formula	symmetry	system	method	moles of H atoms taken up per mole of host formula units
GdZnSn	P3m1	element: H	the filling of voids (a learned potential's choice of filling)	1
orthorhombic Ni4ZnGa	Amm2, no. 38	element: H	the filling of voids (a learned potential's choice of filling)	1